Crystal  Symmetry  Functional  Remark  Result
C14H13N2O6V  P-1  r2SCAN+SOC  -  r2SCAN band gap with spin-orbit coupling 1.32 eV
monoclinic Y6AsS5  C2/m  r²SCAN  -  heat of formation -2.20 eV atom⁻¹
orthorhombic GeRuSe  Pmn21  r²SCAN  -  electron occupation of the 4s subshell per germanium atom 1.5; Ge 4s-band center vs. VBM (occupied states) -7.87 eV; electron occupation of the 4p subshell per germanium atom 2.5; Ge 4p-band center vs. VBM (occupied states) -2.78 eV; electron occupation of the 4d subshell per ruthenium atom 7.3; Ru 4d-band center vs. VBM (occupied states) -2.06 eV
PbV2Cl6  P-31m  HSE06  -  calculated minimum direct band gap 3.44 eV; calculated band gap with SOC 2.71 eV
orthorhombic NiHfGe  Pnma  r²SCAN  -  size of the Ni NMR quadrupolar coupling CQ 7.82 MHz; maximum nickel nuclear quadrupole resonance (NQR) frequency 4.44 MHz; principal EFG component Vzz at the Ge site 6.23 ×10²¹ V/m²; germanium electric field gradient (EFG) asymmetry parameter 0.01; size of the Ge NMR quadrupolar coupling CQ 29.5 MHz; maximum germanium nuclear quadrupole resonance (NQR) frequency 4.92 MHz
rhombohedral Al4IrRh2La  R-3m  r²SCAN  metallic, and in good metals electrons carry most of the heat  K/μ 1.70; longitudinal wave velocity 5.26 km/s; transverse sound velocity 3.02 km/s; vm 3.35 km/s; Debye temperature θD 384 K; lower limit of lattice thermal conductivity 0.93 W/(m·K)
orthorhombic HfInCuSe2S  Cmcm  r²SCAN  -  principal EFG component Vzz at the Cu site 1.62 ×10²¹ V/m²; copper electric field gradient (EFG) asymmetry parameter 0.41; size of the Cu NMR quadrupolar coupling CQ 8.61 MHz; maximum copper nuclear quadrupole resonance (NQR) frequency 4.42 MHz; principal EFG component Vzz at the In site 1.70 ×10²¹ V/m²; indium electric field gradient (EFG) asymmetry parameter 0.53
trigonal AlZnYGe2  P3m1  r²SCAN  -  Re(ε) at 633 nm 9.9; ε″(633 nm) 16
orthorhombic ZrHfCuS4  Imma  r²SCAN  -  mean Bader charge on copper atoms 0.60 e; mean Bader charge on hafnium atoms 2.14 e; mean Bader charge on zirconium atoms 2.04 e; mean Bader charge on sulfur atoms -1.19 e
PdPtB  Pmn21  r²SCAN  -  density of states at the Fermi level 0.26 per eV per atom
hexagonal Ba3Sr4B3O9F5  P63mc  r²SCAN  -  pressure coefficient of the band gap dE_g/dP 24.7 meV/GPa; calculated dE_g/d ln V -1.86 eV; calculated V(∂Eg^dir/∂V) -1.97 eV; hydrostatic bulk modulus 75.5 GPa
hexagonal Ga4Zn2Ba3  P-6m2  r²SCAN  metallic, and in good metals electrons carry most of the heat  K/μ 1.95; longitudinal wave velocity 3.52 km/s; transverse sound velocity 1.94 km/s; vm 2.16 km/s; Debye temperature θD 210 K; lower limit of lattice thermal conductivity 0.44 W/(m·K)